Q: What does r2SCAN give for the 119Sn Mössbauer spectrum of Zr$_4$SnC$_3$ (space group #194)?
A: The Sn IS vs. CaSnO$_3$ or SnO$_2$ is 2.07 mm/s, the Mössbauer quadrupole splitting of tin is 2.57 mm/s, the Sn-site V$_{zz}$ is -31.0 ×10²¹ V/m² and the tin electric field gradient (EFG) asymmetry parameter is 0.00.

Q: What does r2SCAN give for the 119Sn Mössbauer spectrum of HfTi6Sn (space group Amm2)?
A: The Sn IS vs. CaSnO$_3$ or SnO$_2$ is 1.47 mm/s, the Mössbauer quadrupole splitting of tin is 0.45 mm/s, the Sn-site V$_{zz}$ is -5.03 ×10²¹ V/m² and the tin electric field gradient (EFG) asymmetry parameter is 0.72.

Q: What does r²SCAN+rVV10 give for the 119Sn Mössbauer spectrum of BiSnBS$_4$ (space group #4)?
A: The Sn IS vs. CaSnO$_3$ or SnO$_2$ is 3.53 mm/s, the Mössbauer quadrupole splitting of tin is 0.97 mm/s, the Sn-site V$_{zz}$ is -11.7 ×10²¹ V/m² and the tin electric field gradient (EFG) asymmetry parameter is 0.22.

Q: What does r2SCAN give for the 119Sn Mössbauer spectrum of Ba$_2$Pt$_2$Sn (space group #71)?
A: The Sn IS vs. CaSnO$_3$ or SnO$_2$ is 1.80 mm/s, the Mössbauer quadrupole splitting of tin is 0.57 mm/s, the Sn-site V$_{zz}$ is -6.82 ×10²¹ V/m² and the tin electric field gradient (EFG) asymmetry parameter is 0.04.

Q: What does r2SCAN give for the 119Sn Mössbauer spectrum of Au$_4$SnGe$_2$ (space group #12)?
A: The Sn IS vs. CaSnO$_3$ or SnO$_2$ is 2.39 mm/s, the Mössbauer quadrupole splitting of tin is 0.19 mm/s, the Sn-site V$_{zz}$ is -2.19 ×10²¹ V/m² and the tin electric field gradient (EFG) asymmetry parameter is 0.51.

Q: What does r2SCAN give for the 119Sn Mössbauer spectrum of TiCu$_4$Sn (space group #216)?
A: The Sn IS vs. CaSnO$_3$ or SnO$_2$ is 1.36 mm/s and the Mössbauer quadrupole splitting of tin is 0.00 mm/s.

Q: What does r2SCAN give for the 119Sn Mössbauer spectrum of Cd$_2$SnO$_4$ (space group #55)?
A: The Sn IS vs. CaSnO$_3$ or SnO$_2$ is 0.25 mm/s, the Mössbauer quadrupole splitting of tin is -0.85 mm/s, the Sn-site V$_{zz}$ is 9.23 ×10²¹ V/m² and the tin electric field gradient (EFG) asymmetry parameter is 0.84.

Q: What does r2SCAN give for the 119Sn Mössbauer spectrum of Ba$_3$CaSn$_2$O$_9$ (space group #164)?
A: The Sn IS vs. CaSnO$_3$ or SnO$_2$ is 0.08 mm/s, the Mössbauer quadrupole splitting of tin is -0.01 mm/s, the Sn-site V$_{zz}$ is 0.061 ×10²¹ V/m² and the tin electric field gradient (EFG) asymmetry parameter is 0.00.

Task: estimate the r2SCAN result for the 119Sn Mössbauer spectrum of Cr2SnTeO8 (space group Cmmm).
Answer: Sn IS vs. CaSnO$_3$ or SnO$_2$ 0.15 mm/s, Mössbauer quadrupole splitting of tin -1.40 mm/s, Sn-site V$_{zz}$ 14.7 ×10²¹ V/m² and tin electric field gradient (EFG) asymmetry parameter 0.97

Task: estimate the r2SCAN result for the 119Sn Mössbauer spectrum of HoMgSn (space group #139).
Answer: Sn IS vs. CaSnO$_3$ or SnO$_2$ 1.82 mm/s, Mössbauer quadrupole splitting of tin -0.54 mm/s, Sn-site V$_{zz}$ 6.53 ×10²¹ V/m² and tin electric field gradient (EFG) asymmetry parameter 0.00

Task: estimate the r²SCAN+rVV10 result for the 119Sn Mössbauer spectrum of FeSn$_3$Te (space group #221).
Answer: Sn IS vs. CaSnO$_3$ or SnO$_2$ 2.70 mm/s, Mössbauer quadrupole splitting of tin 4.72 mm/s, Sn-site V$_{zz}$ -57.0 ×10²¹ V/m² and tin electric field gradient (EFG) asymmetry parameter 0.00

Task: estimate the r2SCAN result for the 119Sn Mössbauer spectrum of PtSnS (space group Pca21).
Answer: Sn IS vs. CaSnO$_3$ or SnO$_2$ 1.86 mm/s, Mössbauer quadrupole splitting of tin -1.69 mm/s, Sn-site V$_{zz}$ 20.3 ×10²¹ V/m² and tin electric field gradient (EFG) asymmetry parameter 0.03

Task: estimate the r2SCAN result for the 119Sn Mössbauer spectrum of TmAgSn (space group P63mc).
Answer: Sn IS vs. CaSnO$_3$ or SnO$_2$ 1.66 mm/s, Mössbauer quadrupole splitting of tin -0.46 mm/s, Sn-site V$_{zz}$ 5.56 ×10²¹ V/m² and tin electric field gradient (EFG) asymmetry parameter 0.00

Q: What does r2SCAN give for the 119Sn Mössbauer spectrum of Rh2Pt3Sn (space group Fddd)?
A: The Sn IS vs. CaSnO$_3$ or SnO$_2$ is 1.22 mm/s, the Mössbauer quadrupole splitting of tin is -0.38 mm/s, the Sn-site V$_{zz}$ is 4.60 ×10²¹ V/m² and the tin electric field gradient (EFG) asymmetry parameter is 0.01.

Task: estimate the r2SCAN result for the 119Sn Mössbauer spectrum of RhPdAuSn (space group #216).
Answer: Sn IS vs. CaSnO$_3$ or SnO$_2$ 1.46 mm/s and Mössbauer quadrupole splitting of tin 0.00 mm/s

Q: What does r2SCAN give for the 119Sn Mössbauer spectrum of Ca$_2$Pd$_4$SnGe$_3$ (space group #115)?
A: The Sn IS vs. CaSnO$_3$ or SnO$_2$ is 1.83 mm/s, the Mössbauer quadrupole splitting of tin is 1.35 mm/s, the Sn-site V$_{zz}$ is -16.3 ×10²¹ V/m² and the tin electric field gradient (EFG) asymmetry parameter is 0.00.

Task: estimate the r2SCAN result for the 119Sn Mössbauer spectrum of Gd3AgSnS7 (space group P63).
Answer: Sn IS vs. CaSnO$_3$ or SnO$_2$ 1.37 mm/s, Mössbauer quadrupole splitting of tin 0.29 mm/s, Sn-site V$_{zz}$ -3.50 ×10²¹ V/m² and tin electric field gradient (EFG) asymmetry parameter 0.00

Q: What does r2SCAN give for the 119Sn Mössbauer spectrum of La$_2$Ag$_2$Sn (space group #127)?
A: The Sn IS vs. CaSnO$_3$ or SnO$_2$ is 1.83 mm/s, the Mössbauer quadrupole splitting of tin is 0.76 mm/s, the Sn-site V$_{zz}$ is -9.16 ×10²¹ V/m² and the tin electric field gradient (EFG) asymmetry parameter is 0.00.

Task: estimate the r2SCAN result for the 119Sn Mössbauer spectrum of Hf$_4$SnC$_2$P (space group #187).
Answer: Sn IS vs. CaSnO$_3$ or SnO$_2$ 2.00 mm/s, Mössbauer quadrupole splitting of tin 2.54 mm/s, Sn-site V$_{zz}$ -30.7 ×10²¹ V/m² and tin electric field gradient (EFG) asymmetry parameter 0.00

Q: What does r2SCAN give for the 119Sn Mössbauer spectrum of YCoSn (space group #189)?
A: The Sn IS vs. CaSnO$_3$ or SnO$_2$ is 1.64 mm/s.